Calculated properties

AlGeSc (P2<sub>1</sub>/m, monoclinic) / r2SCAN+SOC / density of states within about 0.4 eV of the Fermi level: 0.315 states/eV per atom
BrCdHO (P6<sub>3</sub>mc, hexagonal), +3% isotropic strain within the (0001) plane / r2SCAN / energy relative to the unstrained cell: 8.655 meV/atom / mean in-plane stress, positive in tension: 2.716 GPa
CoGe<sub>2</sub>Ir (Pmc2<sub>1</sub>, orthorhombic), at the lattice parameters of RuIrGe<sub>2</sub> / PBEsol / net moment: 0.10 μB per atom
BaAgAuGa2 (Imm2) / PET-OMat-S (machine-learned potential) / bulk modulus: 53 GPa
antiperovskite OSnSr<sub>3</sub> (Pm-3m, cubic) / N12 / volume: 26.5 Å³ per atom
spinel ZnGa2O4 (Fd-3m) / revPBE0 / computed band gap: 5.12 eV
Al<sub>4</sub>Ti<sub>3</sub>W (C2/m, monoclinic) / PBEsol / elastic Debye temperature: 444.6 K
Hf<sub>4</sub>S<sub>6</sub>Se<sub>4</sub>Zr (P3m1, trigonal) / HSE06+D3(BJ) / computed smallest direct gap: 2.026 eV / hole mass (harmonic mean over directions): 0.344 m_e